Simulation summary

Cd<sub>2</sub>HgZnTe<sub>4</sub> (space group P3m1, no. 156) (+2.25% shear strain between [0001] and [11-20]) was studied in HISS (remark: without LO-TO splitting), where its ω<sub>max</sub>(Γ) equals 183 cm-1. Within HSE06 hybrid DFT, Sr<sub>2</sub>Sn<sub>4</sub>Sb<sub>3</sub>As (space group Cm, no. 8) is found to have a formation energy from the elements of -0.49 eV per atom. Sn<sub>4</sub>Si<sub>3</sub>C (space group P3m1, no. 156) (+2.25% biaxial strain in the (0001) plane) was studied in GFN1-xTB (tight binding), where its average volume per atom equals 23.8 A^3/atom. SrCu<sub>2</sub> (space group P6/mmm, no. 191) (on the lattice of SrZn2) was studied in DFT-LDA, where its lowest zone-center optical phonon frequency (negative if imaginary) equals 120.2 cm-1. Within DFT-LDA, Ba3Se2Te (space group P-3m1) is found to have a compression modulus of 41 GPa. Within DFT (PBEsol), Y<sub>4</sub>Au<sub>3</sub>Li (space group P4/mmm, no. 123) (+2.4% biaxial strain in the (001) plane, other dimensions held) is found to have a DOS within ~0.2 eV of E<sub>F</sub> of 0.698 states/eV per atom, a strain energy of 12.84 meV/atom and an average in-plane normal stress (+ tensile, − compressive) of 3.574 GPa. Ga<sub>3</sub>P<sub>2</sub>As (space group C222, no. 21) was studied in DFT (PBEsol), where its average volume per atom equals 20.9 A^3/atom. CdSnPAs (space group I212121) (-2% biaxial strain in the (100) plane) was studied in DFT (PBEsol), where its lowest zone-center optical phonon frequency (negative if imaginary) equals 43.29 cm-1. In2AlGaSe4 (space group P1) (-0.8% biaxial strain in the (001) plane) was studied in r2SCAN meta-GGA, where its average volume per atom equals 27.7 A^3/atom. Cu2TiS3 (space group C2/m) was studied in HSE06 hybrid DFT, where its mean distance d<sub>avg</sub> of the 9 nearest atoms from the Ti site equals 2.593 Å. Within DFT (PBEsol), GaAl5N5P (space group P3m1) is found to have a formation energy from the elements of -1.09 eV per atom. Within DFT (PBEsol), BaInSi2Ge (space group Imm2) is found to have a lowest zone-center optical phonon frequency (negative if imaginary) of 57.29 cm-1.